Simulation summary

According to DFT (PBEsol), RuNiAl₂(110) [P4/mmm, #123] (d_slab = 4.2 Å) has a workfunction of 4.8 eV.